{"formula": "La- and Nb-codoped o-HfO₂ (Pca2₁), La at 3.12% and Nb at 3.12% of the cation sublattice", "case": "fully relaxed, single Hf₃₀LaNbO₆₄ SQS", "xc": "r²SCAN+rVV10", "remark": "not checked against measurements", "BH [GPa]": 219, "G_VRH [GPa]": 115}
{"formula": "polar orthorhombic (Pca21) ZrO2 with Y on 6.25% of the cation sites, Gd on 6.25% of the cation sites and compensating vacancies on 3.12% of the O sites", "case": "stress-free, one quasi-random Zr28Y2Gd2O62 cell", "xc": "GGA-PBEsol", "remark": "not checked against measurements; a more distorted form of the stress-free polar phase is lower", "BH [GPa]": 201, "G_VRH [GPa]": 85}
{"formula": "Y- and Nb-codoped o-ZrO₂ (Pca2₁), Y at 12.5% and Nb at 12.5% of the cation sublattice", "case": "fully relaxed, single Zr₂₄Y₄Nb₄O₆₄ SQS", "xc": "HSE", "remark": "not checked against measurements", "BH [GPa]": 151, "G_VRH [GPa]": 91}
{"formula": "polar orthorhombic (Pca21) Hf0.5Zr0.5O2 with Y on 6.25% of the cation sites, Gd on 6.25% of the cation sites and compensating vacancies on 3.12% of the O sites", "case": "stress-free, one quasi-random Hf14Zr14Y2Gd2O62 cell", "xc": "r²SCAN+rVV10", "remark": "not checked against measurements", "BH [GPa]": 208, "G_VRH [GPa]": 90}
{"formula": "charge-compensated Al/Ge co-doped polar orthorhombic ZrO₂ (Pca2_1) with Al on 6.25% and Ge on 3.12% of cation sites and vacancies on 1.56% of O sites", "case": "fully relaxed, single Zr₂₉Al₂GeO₆₃ SQS", "xc": "r²SCAN", "remark": "not checked against measurements; the polar phase is strongly distorted", "BH [GPa]": 189, "G_VRH [GPa]": 77}
{"formula": "Pca21-phase ZrO₂ in which Ge fills adjacent cation planes normal to a in turn, on 12.5% of the cation sites", "case": "Zr₂₈Ge₄O₆₄ supercell, cell shape and volume relaxed to zero stress", "xc": "r²SCAN+rVV10", "remark": "not checked against measurements", "BH [GPa]": 200, "G_VRH [GPa]": 98}
{"formula": "monoclinic (P21/c) Hf0.5Zr0.5O2 with Sm on 12.5% of the cation sites and compensating vacancies on 3.12% of the O sites", "case": "stress-free, one quasi-random Hf14Zr14Sm4O62 cell", "xc": "r²SCAN+rVV10", "remark": "not checked against measurements", "BH [GPa]": 180, "G_VRH [GPa]": 87}
{"formula": "polar orthorhombic (Pca21) ZrO₂ with Ba on 3.12% of the cation sites and compensating vacancies on 1.56% of the O sites", "case": "fully relaxed, single Zr₃₁BaO₆₃ SQS", "xc": "r²SCAN", "remark": "not checked against measurements", "BH [GPa]": 190, "G_VRH [GPa]": 98}
{"formula": "polar orthorhombic (Pca21) ZrO₂ with Tm on 18.8% of the cation sites and compensating vacancies on 4.69% of the O sites", "case": "fully relaxed, single Zr₂₆Tm₆O₆₁ SQS", "xc": "DFT-LDA", "remark": "not checked against measurements; the polar phase is strongly distorted", "BH [GPa]": 210, "G_VRH [GPa]": 85}
{"formula": "polar orthorhombic (Pca21) Hf0.5Zr0.5O2 with V on 12.5% of the cation sites and compensating vacancies on 3.12% of the cation sites", "case": "stress-free, one quasi-random Zr14Hf13V4O64 cell", "xc": "DFT-LDA", "remark": "not checked against measurements; uncertain, as one strain is very soft", "BH [GPa]": 160, "G_VRH [GPa]": 77}
{"formula": "polar orthorhombic (Pca21) ZrO2 with Si on 6.25% of the cation sites and uncompensated vacancies on 1.56% of the O sites", "case": "stress-free, one quasi-random Zr30Si2O63 cell", "xc": "r²SCAN+rVV10", "remark": "not checked against measurements", "BH [GPa]": 195, "G_VRH [GPa]": 88}
{"formula": "tetragonal (P42/nmc) Hf₀.₅Zr₀.₅O₂ co-doped with 3.12 at.% La and 3.12 at.% Ta (cation basis)", "case": "fully relaxed, single Hf₁₅Zr₁₅LaTaO₆₄ SQS", "xc": "r²SCAN+rVV10", "remark": "not checked against measurements", "BH [GPa]": 193, "G_VRH [GPa]": 56}
{"formula": "P21/c ZrO₂ co-doped with 3.12% Ga on the cation sublattice and 1.56% F on the anion sublattice", "case": "fully relaxed, single Zr₃₁GaO₆₃F SQS", "xc": "r²SCAN+rVV10", "remark": "not checked against measurements", "BH [GPa]": 173, "G_VRH [GPa]": 87}
{"formula": "charge-compensated Y/Ti co-doped polar orthorhombic HfO₂ (Pca2_1) with Y on 6.25% and Ti on 3.12% of cation sites and vacancies on 1.56% of O sites", "case": "fully relaxed, single Hf₂₉Y₂TiO₆₃ SQS", "xc": "GGA-PBEsol", "remark": "not checked against measurements", "BH [GPa]": 213, "G_VRH [GPa]": 102}
{"formula": "monoclinic (P21/c) HfO2 with Lu on 6.25% of the cation sites and Ta on 6.25% of the cation sites", "case": "stress-free, one quasi-random Hf28Lu2Ta2O64 cell", "xc": "r²SCAN+rVV10", "remark": "not checked against measurements", "BH [GPa]": 186, "G_VRH [GPa]": 102}
{"formula": "Nb- and N-doped o-HfO₂ (Pca2₁), Nb on 12.5% of cation sites and N on 6.25% of anion sites", "case": "fully relaxed, single Hf₂₈Nb₄O₆₀N₄ SQS", "xc": "HSE", "remark": "not checked against measurements", "BH [GPa]": 218, "G_VRH [GPa]": 117}
{"formula": "tetragonal ZrO₂ in P42/nmc with Ta at 12.5% of the cation sites and cation vacancies at 3.12% of the cation sites for charge neutrality", "case": "fully relaxed, single Zr₂₇Ta₄O₆₄ SQS", "xc": "r²SCAN+rVV10", "remark": "not checked against measurements; the tetragonal cell is distorted, and is tetragonal only on average", "BH [GPa]": 190, "G_VRH [GPa]": 59}
{"formula": "Sc- and P-codoped o-HfO₂ (Pca2₁), Sc at 9.38% and P at 9.38% of the cation sublattice", "case": "fully relaxed, single Hf₂₆Sc₃P₃O₆₄ SQS", "xc": "GGA-PBEsol", "remark": "not checked against measurements", "BH [GPa]": 160, "G_VRH [GPa]": 77}
{"formula": "tetragonal (P42/nmc) ZrO2 with Co on 6.25% of the cation sites and compensating vacancies on 3.12% of the O sites", "case": "stress-free, one quasi-random Zr30Co2O62 cell", "xc": "r²SCAN+rVV10", "remark": "not checked against measurements", "BH [GPa]": 167, "G_VRH [GPa]": 60}
{"formula": "monoclinic (P21/c) ZrO2 with Y on 12.5% of the cation sites and compensating vacancies on 3.12% of the O sites, with the dopants filling adjacent cation planes in turn, normal to the polar phase's a axis", "case": "Zr₂₈Y₄O₆₂ supercell, cell shape and volume relaxed to zero stress", "xc": "r²SCAN+rVV10", "remark": "not checked against measurements", "BH [GPa]": 181, "G_VRH [GPa]": 84}
{"formula": "charge-compensated Y/Sc co-doped polar orthorhombic HfO₂ (Pca2_1) with Y on 6.25% and Sc on 6.25% of cation sites and vacancies on 3.12% of O sites", "case": "fully relaxed, single Hf₂₈Y₂Sc₂O₆₂ SQS", "xc": "r²SCAN", "remark": "not checked against measurements", "BH [GPa]": 211, "G_VRH [GPa]": 100}
{"formula": "Lu- and Nb-codoped o-HfO₂ (Pca2₁), Lu at 12.5% and Nb at 12.5% of the cation sublattice", "case": "fully relaxed, single Hf₂₄Lu₄Nb₄O₆₄ SQS", "xc": "r²SCAN+rVV10", "remark": "not checked against measurements", "BH [GPa]": 211, "G_VRH [GPa]": 113}
{"formula": "t-Hf₀.₅Zr₀.₅O₂ (space group P42/nmc) co-doped with 6.25% Y and 6.25% Sc on cation sites plus 3.12% compensating V_O per O site", "case": "fully relaxed, single Hf₁₄Zr₁₄Y₂Sc₂O₆₂ SQS", "xc": "r²SCAN+rVV10", "remark": "not checked against measurements; the tetragonal cell is distorted, and is tetragonal only on average", "BH [GPa]": 198, "G_VRH [GPa]": 81}
{"formula": "Sc- and Nb-codoped o-Hf₀.₅Zr₀.₅O₂ (Pca2₁), Sc at 12.5% and Nb at 12.5% of the cation sublattice", "case": "fully relaxed, single Hf₁₂Zr₁₂Sc₄Nb₄O₆₄ SQS", "xc": "GGA-PBEsol", "remark": "not checked against measurements", "BH [GPa]": 198, "G_VRH [GPa]": 104}
{"formula": "tetragonal (P42/nmc) ZrO2 with La on 6.25% of the cation sites, Ce on 3.12% of the cation sites and compensating vacancies on 1.56% of the O sites", "case": "stress-free, one quasi-random Zr29La2CeO63 cell", "xc": "r²SCAN+rVV10", "remark": "not checked against measurements", "BH [GPa]": 188, "G_VRH [GPa]": 68}
{"formula": "V- and N-doped o-Hf₀.₅Zr₀.₅O₂ (Pca2₁), V on 12.5% of cation sites and N on 6.25% of anion sites", "case": "fully relaxed, single Hf₁₄Zr₁₄V₄O₆₀N₄ SQS", "xc": "DFT-LDA", "remark": "not checked against measurements; uncertain, as one strain is very soft", "BH [GPa]": 187, "G_VRH [GPa]": 88}
{"formula": "ZrO₂ in the tetragonal P42/nmc structure with Be replacing 9.38% of the cations, charge-balanced by vacancies on 4.69% of the O sites", "case": "fully relaxed, single Zr₂₉Be₃O₆₁ SQS", "xc": "r²SCAN+rVV10", "remark": "not checked against measurements; the tetragonal cell is distorted, and is tetragonal only on average", "BH [GPa]": 192, "G_VRH [GPa]": 76}
{"formula": "polar orthorhombic Hf₀.₅Zr₀.₅O₂ with Ce substituting for 9.38% of the cations", "case": "fully relaxed, single Zr₁₅Hf₁₄Ce₃O₆₄ SQS", "xc": "r²SCAN", "remark": "not checked against measurements", "BH [GPa]": 209, "G_VRH [GPa]": 103}
{"formula": "polar orthorhombic (Pca21) HfO2 with Cr on 6.25% of the cation sites and compensating vacancies on 1.56% of the O sites", "case": "stress-free, one quasi-random Hf30Cr2O63 cell", "xc": "r²SCAN", "remark": "not checked against measurements", "BH [GPa]": 206, "G_VRH [GPa]": 108}
{"formula": "P21/c HfO₂ co-doped with 6.25% Gd on the cation sublattice and 3.12% F on the anion sublattice", "case": "fully relaxed, single Hf₃₀Gd₂O₆₂F₂ SQS", "xc": "r²SCAN+rVV10", "remark": "not checked against measurements", "BH [GPa]": 184, "G_VRH [GPa]": 97}
{"formula": "polar orthorhombic (Pca21) Hf₀.₅Zr₀.₅O₂ with Dy on 18.8% of the cation sites and compensating vacancies on 4.69% of the O sites", "case": "fully relaxed, single Hf₁₃Zr₁₃Dy₆O₆₁ SQS", "xc": "GGA-PBEsol", "remark": "not checked against measurements; the polar phase is strongly distorted; a more distorted form of the stress-free polar phase is lower; uncertain, as one strain is very soft", "BH [GPa]": 181, "G_VRH [GPa]": 70}
{"formula": "charge-compensated Gd/Si co-doped polar orthorhombic ZrO₂ (Pca2_1) with Gd on 6.25% and Si on 3.12% of cation sites and vacancies on 1.56% of O sites", "case": "fully relaxed, single Zr₂₉Gd₂SiO₆₃ SQS", "xc": "GGA-PBEsol", "remark": "not checked against measurements", "BH [GPa]": 193, "G_VRH [GPa]": 83}